With HSE06 hybrid DFT, we obtain for triclinic WO3 in P-1, #2 a computed least direct gap of 2.99 eV and a computed band gap with spin-orbit coupling of 2.96 eV. Experiment gives it a band gap of 2.6 eV (δ (triclinic), before transition to ε phase near -40 C).

Calculations on AlSi2C2N in P3m1, #156 with r²SCAN+rVV10 yield a computed least direct gap of 3.42 eV.

With r²SCAN+U, we obtain for Ba3NiO4 in R-3 a computed least direct gap of 2.32 eV and a computed band gap with spin-orbit coupling of 2.27 eV.

Calculations on MnNiO2F2 in P2/c, #13 with r²SCAN+U yield a computed least direct gap of 2.34 eV.

Calculations on Cu3La3Sb4 in I-43d, #220 with HSE06 hybrid DFT yield a computed least direct gap of 0.56 eV.

Calculations on VPtO4 in Pc, #7 with r²SCAN+U yield a computed least direct gap of 0.76 eV.

Calculations on ordered Cd0.5Zn0.5Sb2 in F222, #22 with HSE06 hybrid DFT yield a computed least direct gap of 0.58 eV.

Calculations on SiSF8 in R3m, #160 with HSE06 hybrid DFT yield a computed least direct gap of 7.12 eV.